PET-OMat-S (machine-learned potential) run on MnSrCO2 (space group Pmmm, no. 47) finished: K_0 = 115 GPa
GGA-PBE run on V3Zr2N5 (space group R-3m, no. 166) finished: volume = 10.1 Å³/atom
WC run on Cu3Co3OsNb (space group P-4m2, no. 115) finished: magnetic moment = 0.36 μ_B/atom
WC run on SnPbAs2 (space group P-6m2, no. 187) (remark: doubtful: it includes the strain energy of another functional's geometry) finished: ΔE_f = 0.09 eV atom⁻¹
PBE+D3(BJ) run on FeB3N4 (space group P-6m2, no. 187), at a pressure of 1 GPa finished: volume = 9.9 Å³/atom
PET-OMAD-S (machine-learned potential) run on HfSn2S3Se3 (space group P3m1) (remark: doubtful: it includes the strain energy of another functional's geometry) finished: ΔE_f = -0.71 eV atom⁻¹
r²SCAN run on MoO2, two-dimensional structure, isotropic in-plane strain of +1% finished: electron affinity χ = 6.01 eV
r2SCAN+D3(BJ) run on BiSb3Se6 (space group R3m, no. 160) finished: volume = 27.5 Å³/atom
DFT-LDA run on InGaAsSb (space group P3m1), -1.6% biaxial strain in the (10-10) plane finished: volume = 27.1 Å³/atom
GGA-PBEsol run on Rh2Al5 (space group P63/mmc) finished: volume = 15.0 Å³/atom
GFN1-xTB (tight binding) run on Ga5PAs4 (space group R3m, no. 160), (0001) biaxial strain, ε = +0.5% finished: volume = 23.9 Å³/atom
HSE06@PBE run on In2GaAlO6 (space group R3) finished: calculated bandgap = 3.78 eV
GGA-PBEsol run on orthorhombic Ti2La2O7 (space group Cmc21, no. 36), uniaxially strained by -3.6% along [010] finished: electron band mass = 1.39 m0
GGA-PBEsol run on Si3C2Ge (space group P3m1, no. 156), at a pressure of 20 GPa finished: near-Fermi-level density of states (DOS, window half-width ≈ 0.4 eV) = 0.164 states/eV per atom
GGA-PBE run on Hf3GeO8 (space group P-43m, no. 215) finished: unit-cell edge length a = 5.060 angstrom, density = 9.432 g/cm^3, mean nearest-neighbour distance = 1.970 angstrom, shortest Hf nearest-neighbour distance = 2.087 angstrom, maximum distance from Hf to its first-shell neighbors = 2.348 angstrom
SCAN run on Ti2CrN3 (space group P-3m1), +6.75% shear strain between [1-100] and [0001] finished: near-Fermi-level density of states (DOS, window half-width ≈ 0.2 eV) = 0.357 states/eV per atom, spin polarisation near the Fermi level = -1.32 %, maximum site-projected spin moment = 2.617 μ_B